First-principles data

[r2SCAN+rVV10] hydroxylated α-quartz SiO2(0001) (9.7 geminal silanols/nm²), etch step (*O)Si(OH)3 + H2O(g) → *OH + Si(OH)4(g) (H2O breaking the last Si-O back bond, with a neighbouring group of the surface as the proton's relay; once the site has reacted with 1 H2O), 1.44 nm² surface cell: length of the new O-H bond in the product (shorter of two) = 0.96 Å, length of the new O-H bond in the product (longer of two) = 0.98 Å